DFT results

Within rVV10, Be4Te3S in Pm is found to have a formation energy of -0.4 eV per atom.